Computed values

r²SCAN+U gives orthorhombic V2FeO4 a largest local moment of 3.32 μB, a saturation magnetic polarisation Js of 0.00 T and an E(lowest non-FM order) − E(FM) of -38 meV per magnetic atom. Experiment gives V2FeO4 (spinel, Fd-3m) a saturation moment per atom of 0.279 μB.

r2SCAN gives monoclinic PbTiAs2O8 (No. 12) an average volume per atom of 14 Å³ per atom.

r2SCAN gives tetragonal Ru2Si3 (P-4c2) a formation energy of -0.6 eV per atom.

PBE gives tetragonal sodium perchlorate (NaClO4) (No. 82) a crystal density of 1.75 g/cm3, a formation energy ΔEcp relative to the most competing phases of 84 meV/atom and a cohesive energy per atom of 3.03 eV per atom. When NaClO4 (Cmcm) is measured, the density is 2.52 g/cm³ (298 K) and the cohesive energy is 2.818 eV per atom.